Calculated properties

* orthorhombic AuNbS3 [Cmcm]: r²SCAN B/G 2.18, vl 4.78 km/s, transverse acoustic velocity 2.55 km/s, average acoustic velocity 2.85 km/s, TD 320 K, lower limit of lattice thermal conductivity 0.78 W/m·K
* tetragonal TiV5W4 [P4/mmm]: r²SCAN plasma energy 5.50 eV, rms band velocity at the Fermi level 4.16 ×10⁵ m/s, figure of merit ρ0λ 7.48 ×10⁻¹⁶ Ω m², lowest plasma frequency ωp 3.74 eV, largest principal value of ωp 6.19 eV, resistivity × MFP along the best axis 5.86 ×10⁻¹⁶ Ω m²
* monoclinic Ni2PdPt8 [C2/m]: r²SCAN density of states at the Fermi level 0.96 per eV per atom
* tetragonal NaAc5S8 [I-4]: r2SCAN+rVV10 actinium 6d occupation number per atom 1.8, actinium 5f occupation number per atom 0.5, centre of gravity of the occupied Ac 5f states with respect to the top of the valence band -2.53 eV, sulfur 3p occupation number per atom 4.6, centre of gravity of the occupied S 3p states with respect to the top of the valence band -1.55 eV
* rhombohedral LaY2Al9 [R-3m]: r²SCAN shortest Al–Al distance 2.71 angstrom, first-neighbor distance r(Y–Al) 3.19 angstrom, first-neighbor distance r(La–Al) 3.24 angstrom
* monoclinic Ag2ZnMnO4 [P2/m]: r2SCAN+U antiferromagnetic ordering temperature 28 K, mean-field ordering temperature 96 K, paramagnetic Curie–Weiss temperature 74 K, magnon energy bandwidth 36 meV, maximum magnon propagation speed 2.0 km/s
* C12H10Cl2N2Zn [P-1]: r2SCAN+rVV10 principal EFG component Vzz at the Zn site 3.65 ×10²¹ V/m², asymmetry parameter η of the Zn EFG tensor 0.04, unsigned quadrupole coupling constant (QCC) of Zn 10.8 MHz, max. NQR freq. (Zn) 3.23 MHz
* monoclinic Sr2YZrAs4 [P2/m]: r2SCAN+rVV10 mean imaginary part of the interband dielectric function from 800 to 2500 nm 13
* tetragonal BaTiO3: r²SCAN valence-band hole effective mass within the ab plane 1.1 mₑ
* Hf2NbPt [P4/mmm]: r²SCAN ħω_p (intraband, unscreened) 5.61 eV, smallest principal value of unscreened ħω_p 4.28 eV, lowest bulk plasmon energy 13.49 eV, plasmonic FOM (−Re ε/Im ε) at 633 nm 0.33, absorptance averaged over the solar spectrum in the opaque limit 36 %, luminous transmittance T_lum for a 10 nm thin film 22 %
* Sr(N3)F [P21/m]: r²SCAN cell volume per atom 14.4 Å³/atom
* monoclinic C10H10N2O6 [P2_1/c]: r2SCAN+rVV10 carbon 2p occupation number per atom 2.4, centre of gravity of the occupied C 2p states with respect to the top of the valence band -5.76 eV, hydrogen 1s occupation number per atom 0.6, centre of gravity of the occupied H 1s states with respect to the top of the valence band -6.38 eV, oxygen 2p occupation number per atom 4.6, centre of gravity of the occupied O 2p states with respect to the top of the valence band -3.98 eV
* monoclinic CaAsP [Cc]: r²SCAN cell volume per atom 22.9 Å³/atom
* tetragonal MgIn8 [I4/mmm]: r²SCAN C11 52.6 GPa, C12 40.3 GPa, C13 39.7 GPa, C33 51.5 GPa, C44 6.7 GPa, C66 4.1 GPa
* cubic Ba2ZnH6 [Fm-3m]: HSE06 calculated bandgap energy 2.77 eV
* monoclinic NaSr2CeS4 [P2/m]: r2SCAN+rVV10 effective mass of electrons in the [101] direction 0.40 mₑ, electron m* (∥ b) 0.45 mₑ, effective mass of electrons in the [10−1] direction 3.2 mₑ
* Co4AlS8 [F-43m]: r²SCAN principal EFG component Vzz at the Co site -2.35 ×10²¹ V/m², asymmetry parameter η of the Co EFG tensor 0.00, unsigned quadrupole coupling constant (QCC) of Co 23.8 MHz, max. NQR freq. (Co) 5.11 MHz, principal EFG component Vzz at the Al site 0.00 ×10²¹ V/m²
* AgNiP4O12 [C2/c]: r2SCAN+U first-order pressure coefficient of the electronic gap -7.3 meV/GPa, calculated dE_g/d ln V 0.39 eV, calculated aV (lowest direct gap) 0.54 eV, logarithmic derivative of the magnetic moment with respect to volume -0.03, bulk modulus B 52.9 GPa
* monoclinic Mn5Ru [C2/m]: r²SCAN average net Bader charge per Mn atom 0.22 e, average net Bader charge per Ru atom -1.08 e
* tetragonal Tl2GeCl4 [I4/mmm]: r2SCAN+rVV10 first-neighbor distance r(Ge–Cl) 2.56 angstrom, first-neighbor distance r(Tl–Cl) 3.01 angstrom
* monoclinic Ce4N2Se3 [C2/c]: r²SCAN magnetisation μ0M 0.21 T, P(EF) 95 %
* monoclinic LaAgSe2 [Cc]: r2SCAN+rVV10 average QTAIM atomic volume of Ag 23.6 Å³, average QTAIM atomic volume of La 21.5 Å³, average QTAIM atomic volume of Se 32.8 Å³
* tetragonal CaYPd2 [P4/mmm]: r²SCAN heat of formation -0.81 eV atom⁻¹
* orthorhombic KAl(CO3)(OH)2 [Cmcm]: r²SCAN m*h,b 3.6 mₑ, hole effective mass along [001] 4.3 mₑ, a-axis hole effective mass 11 mₑ